Computed values

bare Pt(111) surface, ordered monolayer of the carboxylic acid C7H6O2 (R-COOH → RCOO* + ½ H2, R = phenyl), packing density 4.28 molecules/nm², 2 per supercell / optB88-vdW on rev-vdW-DF2 geometries (remark: this kind of calculation missed its lab check; such changes were mostly too negative; noisy by about 0.05 eV) / work function change upon coating -2.19 eV
bare Ni(111) surface, ordered monolayer of the thiol C6H6S (R-SH → RS* + ½ H2, R = phenyl), packing density 3.21 molecules/nm², 1 per supercell / r2SCAN+rVV10 on rev-vdW-DF2 geometries (remark: this kind of calculation missed its lab check; such changes were mostly too negative; a ring has leant over, and binds through its carbons) / work function change upon coating -1.48 eV
bare WC(0001), ending in W, ordered monolayer of the carboxylic acid C7H6O2 (R-COOH → RCOO* + ½ H2, R = phenyl), packing density 4.55 molecules/nm², 2 per supercell / rev-vdW-DF2 (remark: this kind of calculation missed its lab check; such changes were mostly too negative) / work function change upon coating -1.86 eV
adsorbate-free RuAl(110), ordered monolayer of the phosphonic acid C12H11O3P (R-PO(OH)2 → RPO3H* + ½ H2, R = biphenyl-4-yl), packing density 3.19 molecules/nm², 2 per supercell / rev-vdW-DF2 (remark: this kind of calculation missed its lab check; r2SCAN+rVV10's magnetism here may be an artefact; such changes were mostly too negative) / work function change upon coating -1.68 eV
adsorbate-free AlN(10-10), ordered monolayer of the phosphonic acid C11H26NO3P (R-PO(OH)2 → RPO3H* + H*, R = 11-aminoundecyl, H* on a surface anion), packing density 3.24 molecules/nm², 1 per supercell / r2SCAN+rVV10 on rev-vdW-DF2 geometries (remark: this kind of calculation missed its lab check; such changes were mostly too negative; protons moved, so the layer isn't quite the equation's product) / WF shift vs. uncoated substrate (flat-band vacuum-level step) 0.12 eV
bare Ta(110) surface, ordered monolayer of the alkyne C20H38 (R-C≡CH → RCC* + ½ H2, R = octadecyl), packing density 3.72 molecules/nm², 2 per supercell / rev-vdW-DF2 (remark: this kind of calculation missed its lab check; such changes were mostly too negative) / work function change upon coating -1.00 eV
bare Rh(111), ordered monolayer of the thiol C10H5F17S (R-SH → RS* + ½ H2, R = 1H,1H,2H,2H-perfluorodecyl), 3.22 molecules per nm², 2 per cell / BEEF-vdW on rev-vdW-DF2 geometries (remark: this kind of calculation missed its lab check; such changes were mostly too negative) / work function change upon coating 0.06 eV
bare Ir(111), ordered monolayer of the carboxylic acid C12H24O2 (R-COOH → RCOO* + ½ H2, R = undecyl), 4.49 molecules per nm², 2 per cell / r2SCAN+rVV10 on rev-vdW-DF2 geometries (remark: this kind of calculation missed its lab check; such changes were mostly too negative) / work function change upon coating -2.02 eV
bare RuO2(110), ordered monolayer of the thiol C6H6S (R-SH → RS* + H*, R = phenyl, H* on a surface anion), 3.4 molecules per nm², 2 per cell / BEEF-vdW on rev-vdW-DF2 geometries (remark: this kind of calculation missed its lab check; r2SCAN+rVV10's magnetism here may be an artefact; such changes were mostly too negative; without spin, though the layer may be magnetic) / work function change upon coating -1.18 eV
uncoated W2N(001) in the tetragonal β-Mo2N structure type, ordered monolayer of the thiol C4H10S (R-SH → RS* + ½ H2, R = butyl), packing density 5.46 molecules/nm², 1 per supercell / BEEF-vdW on rev-vdW-DF2 geometries (remark: this kind of calculation missed its lab check; such changes were mostly too negative) / work function change upon coating -0.76 eV
Ta-terminated (0001) face of θ-TaN, ordered monolayer of the thiol C10H5F17S (R-SH → RS* + ½ H2, R = 1H,1H,2H,2H-perfluorodecyl), packing density 3.84 molecules/nm², 2 per supercell / r2SCAN+rVV10 on rev-vdW-DF2 geometries (remark: this kind of calculation missed its lab check; such changes were mostly too negative) / work function change upon coating -0.27 eV
bare Au(111), ordered monolayer of the phosphonic acid C11H25O4P (R-PO(OH)2 → RPO3H* + ½ H2, R = 11-hydroxyundecyl), 3.92 molecules per nm², 2 per cell / BEEF-vdW on rev-vdW-DF2 geometries (remark: this kind of calculation missed its lab check; such changes were mostly too negative; without the herringbone reconstruction) / work function change upon coating 0.36 eV
hydroxylated wurtzite ZnO(0001), with 5.6 bridging OH per nm², ordered monolayer of the aminosilane C14H16F17NSi (O-H* + R-SiMe2(NMe2) → O-SiMe2R* + HNMe2, R = 1H,1H,2H,2H-perfluorodecyl), packing density 2.22 molecules/nm², 2 per supercell / optB88-vdW on rev-vdW-DF2 geometries (remark: this kind of calculation missed its lab check; the polar slab has an unscreened field; such changes were mostly too negative) / WF shift vs. uncoated substrate (flat-band vacuum-level step) 1.30 eV
clean (001) surface of monoclinic WO3, ordered monolayer of the carboxylic acid C12H25NO2 (R-COOH → RCOO* + H*, R = 11-aminoundecyl, H* on a surface anion), packing density 1.84 molecules/nm², 1 per supercell / optB88-vdW on rev-vdW-DF2 geometries (remark: this kind of calculation missed its lab check; such changes were mostly too negative; protons moved, so the layer isn't quite the equation's product) / WF shift vs. uncoated substrate (flat-band vacuum-level step) -0.92 eV
uncoated hexagonal La2O3 (0001), ordered monolayer of the sulfonic acid C18H38O3S (R-SO3H → RSO3* + H*, R = octadecyl, H* on a surface anion), packing density 3.74 molecules/nm², 2 per supercell / rev-vdW-DF2 (remark: this kind of calculation missed its lab check; such changes were mostly too negative; includes a rearrangement of the surface) / WF shift vs. uncoated substrate (flat-band vacuum-level step) -0.26 eV
uncoated beta-Ga2O3(010), ordered monolayer of the amine C8H19N (R-NH2 → RNH2*, R = octyl), packing density 4.37 molecules/nm², 3 per supercell / BEEF-vdW on rev-vdW-DF2 geometries (remark: this kind of calculation missed its lab check; such changes were mostly too negative; includes a rearrangement of the surface) / WF shift vs. uncoated substrate (flat-band vacuum-level step) -2.52 eV
uncovered (110) surface of SnO2 with the rutile structure, ordered monolayer of the sulfonic acid C6H6O3S (R-SO3H → RSO3* + H*, R = phenyl, H* on a surface anion), packing density 2.33 molecules/nm², 1 per supercell / BEEF-vdW on rev-vdW-DF2 geometries (remark: this kind of calculation missed its lab check; sensitive to the slab's thickness; such changes were mostly too negative) / WF shift vs. uncoated substrate (flat-band vacuum-level step) -1.38 eV
bare Ag(111) surface, ordered monolayer of the carboxylic acid C13H23F3O2 (R-COOH → RCOO* + ½ H2, R = 12,12,12-trifluorododecyl), packing density 4.63 molecules/nm², 1 per supercell / BEEF-vdW on rev-vdW-DF2 geometries (remark: this kind of calculation missed its lab check; such changes were mostly too negative) / work function change upon coating 1.34 eV
bare CoSi2(111), ending in a Si-Co-Si trilayer, ordered monolayer of the thiol C10H5F17S (R-SH → RS* + ½ H2, R = 1H,1H,2H,2H-perfluorodecyl), packing density 2.34 molecules/nm², 2 per supercell / optB88-vdW on rev-vdW-DF2 geometries (remark: this kind of calculation missed its lab check; such changes were mostly too negative; noisy by about 0.05 eV) / work function change upon coating -0.31 eV
bare MgO(100), ordered monolayer of the sulfonic acid C12H26O3S (R-SO3H → RSO3* + H*, R = dodecyl, H* on a surface anion), 4.55 molecules per nm², 2 per cell / optB88-vdW on rev-vdW-DF2 geometries (remark: this kind of calculation missed its lab check; such changes were mostly too negative) / WF shift vs. uncoated substrate (flat-band vacuum-level step) 1.30 eV
bare Cu(100), ordered monolayer of the alcohol C4H10O (R-OH → RO* + ½ H2, R = butyl), 5.26 molecules per nm², 2 per cell / optB88-vdW on rev-vdW-DF2 geometries (remark: this kind of calculation missed its lab check; such changes were mostly too negative; noisy by about 0.05 eV) / work function change upon coating -1.25 eV
uncovered (110) surface of TiO2 with the rutile structure, ordered monolayer of the sulfonic acid C10H5F17O3S (R-SO3H → RSO3* + H*, R = 1H,1H,2H,2H-perfluorodecyl, H* on a surface anion), packing density 2.09 molecules/nm², 2 per supercell / optB88-vdW on rev-vdW-DF2 geometries (remark: this kind of calculation missed its lab check; sensitive to the slab's thickness; such changes were mostly too negative) / WF shift vs. uncoated substrate (flat-band vacuum-level step) -0.08 eV
β-Si3N4(0001) (6.0 OH/nm², 6.0 NH/nm²), ordered monolayer of the silanetriol C11H27NO3Si (O-H* + R-Si(OH)3 → O-Si(OH)2R* + H2O, R = 11-aminoundecyl), packing density 4 molecules/nm², 2 per supercell / rev-vdW-DF2 (remark: this kind of calculation missed its lab check; such changes were mostly too negative; the silanes aren't cross-linked) / WF shift vs. uncoated substrate (flat-band vacuum-level step) -1.24 eV
adsorbate-free GaN(10-10), ordered monolayer of the thiol C11H24OS (R-SH → RS* + H*, R = 11-hydroxyundecyl, H* on a surface anion), packing density 2.43 molecules/nm², 2 per supercell / r2SCAN+rVV10 on rev-vdW-DF2 geometries (remark: this kind of calculation missed its lab check; such changes were mostly too negative) / WF shift vs. uncoated substrate (flat-band vacuum-level step) -0.10 eV